Simulation summary

tetragonal ordered BeTe0.75Se0.25 [No. 115] was studied in AMSET without the carriers' screening of phonons (r2SCAN's bands fitted to HSE06's, with spin-orbit coupling), where its electron mobility at 300 K (AMSET) equals 408 cm²/Vs, its AMSET-calculated power factor (PF) at 300 K, maximised over electron concentration equals 7.7 μW/(cm K²), its Seebeck coefficient calculated with AMSET at 300 K and an electron concentration of 10¹⁹ cm⁻³ equals -205 μV/K, its peak dimensionless figure of merit for electron carriers at 300 K with an assumed phonon thermal conductivity κ_ph equals 0.18, its AMSET electron mobility along the second-best axis at 300 K equals 546 cm²/Vs and its polar optical phonon scattering rate of electrons in the pure crystal at 300 K equals 7.7 per ps.
stannite copper zinc germanium sulfide (temperature: 300, bands: hse06, carriers: electrons, doping: 19) was studied in AMSET without the carriers' screening of phonons (r2SCAN's bands fitted to HSE06's, with spin-orbit coupling), where its electron mobility at 300 K (AMSET) equals 451 cm²/Vs, its AMSET electron mobility along the second-best axis at 300 K equals 451 cm²/Vs, its relative contribution of polar optical phonons to electron scattering in the pure crystal at 300 K equals 94 %, its polar optical phonon scattering rate of electrons in the pure crystal at 300 K equals 16.3 per ps, its AMSET-calculated mobility at 300 K for an electron concentration of 10¹⁹ cm⁻³ equals 178 cm²/Vs and its σ (AMSET, n_e = 10¹⁹ cm⁻³, T = 300 K) equals 285 S/cm.
monoclinic HgTeSe2 [No. 12] was studied in AMSET without the carriers' screening of phonons (r2SCAN's bands fitted to HSE06's, with spin-orbit coupling), where its electron mobility at 300 K (AMSET) equals 98 cm²/Vs, its AMSET-calculated power factor (PF) at 300 K, maximised over electron concentration equals 15.3 μW/(cm K²), its Seebeck coefficient calculated with AMSET at 300 K and an electron concentration of 10¹⁹ cm⁻³ equals -260 μV/K, its peak dimensionless figure of merit for electron carriers at 300 K with an assumed phonon thermal conductivity κ_ph equals 0.33, its AMSET electron mobility along the second-best axis at 300 K equals 88 cm²/Vs and its polar optical phonon scattering rate of electrons in the pure crystal at 300 K equals 70.7 per ps.
chalcopyrite silver gallium telluride (temperature: 300, bands: hse06, carriers: electrons, doping: 19) was studied in AMSET without the carriers' screening of phonons (r2SCAN's bands fitted to HSE06's, with spin-orbit coupling), where its electron mobility at 300 K (AMSET) equals 1390 cm²/Vs, its AMSET electron mobility along the second-best axis at 300 K equals 1313 cm²/Vs, its relative contribution of polar optical phonons to electron scattering in the pure crystal at 300 K equals 94 %, its polar optical phonon scattering rate of electrons in the pure crystal at 300 K equals 11.2 per ps, its AMSET-calculated mobility at 300 K for an electron concentration of 10¹⁹ cm⁻³ equals 488 cm²/Vs and its σ (AMSET, n_e = 10¹⁹ cm⁻³, T = 300 K) equals 782 S/cm.
Bi3InS6 [R3m] was studied in AMSET without the carriers' screening of phonons (r2SCAN's bands fitted to HSE06's, with spin-orbit coupling), where its electron mobility at 300 K (AMSET) equals 74 cm²/Vs, its AMSET-calculated power factor (PF) at 300 K, maximised over electron concentration equals 2.7 μW/(cm K²), its Seebeck coefficient calculated with AMSET at 300 K and an electron concentration of 10¹⁹ cm⁻³ equals -168 μV/K, its peak dimensionless figure of merit for electron carriers at 300 K with an assumed phonon thermal conductivity κ_ph equals 0.08, its AMSET electron mobility along the second-best axis at 300 K equals 106 cm²/Vs and its polar optical phonon scattering rate of electrons in the pure crystal at 300 K equals 64.5 per ps.
Within AMSET without the carriers' screening of phonons (r2SCAN's bands fitted to HSE06's, with spin-orbit coupling), pyrite-type CdSe2 is found to have an electron mobility at 300 K (AMSET) of 34 cm²/Vs, an AMSET-calculated power factor (PF) at 300 K, maximised over electron concentration of 11.9 μW/(cm K²), a Seebeck coefficient calculated with AMSET at 300 K and an electron concentration of 10¹⁹ cm⁻³ of -356 μV/K, a peak dimensionless figure of merit for electron carriers at 300 K with an assumed phonon thermal conductivity κ_ph of 0.29, an AMSET electron mobility along the second-best axis at 300 K of 34 cm²/Vs and a polar optical phonon scattering rate of electrons in the pure crystal at 300 K of 94.0 per ps.
monoclinic ordered SrSe0.25S0.75 [No. 12] was studied in AMSET without the carriers' screening of phonons (r2SCAN's bands fitted to HSE06's, with spin-orbit coupling), where its electron mobility at 300 K (AMSET) equals 36 cm²/Vs, its AMSET-calculated power factor (PF) at 300 K, maximised over electron concentration equals 4.6 μW/(cm K²), its Seebeck coefficient calculated with AMSET at 300 K and an electron concentration of 10¹⁹ cm⁻³ equals -264 μV/K, its peak dimensionless figure of merit for electron carriers at 300 K with an assumed phonon thermal conductivity κ_ph equals 0.12, its AMSET electron mobility along the second-best axis at 300 K equals 36 cm²/Vs and its polar optical phonon scattering rate of electrons in the pure crystal at 300 K equals 118.9 per ps.
monoclinic sodium tetrachloroindate [No. 13] (temperature: 300, carriers: electrons, doping: 19) was studied in AMSET in r2SCAN with spin-orbit coupling, where its electron mobility at 300 K (AMSET) equals 10.6 cm²/Vs, its Seebeck coefficient calculated with AMSET at 300 K and an electron concentration of 10¹⁹ cm⁻³ equals -217 μV/K and its AMSET-calculated power factor (PF) at 300 K, maximised over electron concentration equals 2.7 μW/(cm K²).